Computed values

r2SCAN+rVV10//rev-vdW-DF2 run on reaction TiCpCl3* → Ti(cyclo[CCHCHCHCH])Cl3* + H* on Al-terminated Al3Ti(110) precovered with 17.1 H per nm², 1.4 nm² cell (remark: the same calculation in rev-vdW-DF2 missed its lab check on clean surfaces' barriers; the surface itself rearranges; the layer rearranges into a higher form than its reference, and a lower one may exist; the search may have missed a lower arrangement of the layer) finished: transition-state destabilization relative to the clean surface, both energies referenced to the gas (positive = less stable) = 0.03 eV
DD-PBE0 on HSE06 geometries run on monoclinic ZrO2 in P21/c, C on O's site next to Ga on Zr's site, charge +2, spin 1/2, on the O site with 3 Zr at a mean 2.09 Å, about C1 symmetry, nucleus: Zr with 7 O at 2.05 to 2.30 Å, 3.47 Å from the atom with the most spin finished: ⁹¹Zr nuclear quadrupole coupling constant (NQCC) = -44.3 MHz, Voronoi spin population of the atom = 0.012 electrons
B3LYP-D4/C-PCM run on intermediate 1 in the scission of the Sn-O bond of SnO2 (cluster model Sn(OH)3-OSn(OH)3) by H3PO4 in an aqueous medium, 2 further explicit waters, etchant at 1 mol/L, a path on which the metal first binds the new group; at this point: with the bond whole and a new group other than water on the metal finished: Sn–O distance to the leaving group = 2.148 Å
RPBE ΔSCF on r2SCAN+rVV10 geometries run on bare Rh(111), C atom (in CH3S; bonded to 3 H and S) of reacted MeSH (split into CH3S (on Rh) and H (on Rh)), coverage 1.01 per nm² (remark: not checked against measurements; other products may be lower) finished: core-level C 1s binding-energy shift (relative to C bonded to 3 H and S in gaseous MeSH, after adding the adsorbate-free surface's work function) = -1.63 eV
HSE06 run on rutile SnO2 in P42/mnm, Zn on Sn's site, net spin 1 μB at charge -1 and 0 μB at charge -2 finished: generalised configuration coordinate offset ΔQ between the -1 and -2 charge states = 3.22 amu^½ Å, largest shift in atomic position between the relaxed -1 and -2 charge states = 0.17 Å
r2SCAN on r2SCAN+rVV10 geometries run on clean c-TaN(100) with a distorted structure, C atom (bonded to O and Co, and to Ta of the surface; one of 4 alike) of intact adsorbed dicobalt hexacarbonyl tert-butylacetylene, coverage 0.65 per nm² (remark: the thin slab distorts; the surface is metastable, as it has a lower form; a lower magnetic state wasn't used; partly dissociated, with a bond stretched by over 18%) finished: ground-state Bader charge of C = 0.39 e, C Bader charge (core-hole state, incl. hole charge) = -0.26 e, gain in QTAIM electron population of the adsorbate due to the core hole (exaggerates the charge transfer) = 0.95
B2GP-PLYP-D3(BJ)//ωB97X-D3(BJ) run on gas-phase dissociative electron attachment e⁻ + ScCp2Br → ScCp2 + Br⁻ (remark: not checked against measurements) finished: E_th (thermochemical, 0 K) = 1.33 eV
RPBE-D3//r2SCAN+rVV10 run on InMe3 adsorbed on Ge(111), with one H on each top Ge atom, coverage 0.80 per nm², reacted: split into InC2H6 (on Ge) and CH4 (with H from the surface, unbound), 1 In-C bond opened (remark: not checked against measurements; other products may be lower) finished: E_ads for reactive adsorption from the gas phase (negative if exothermic) = -1.63 eV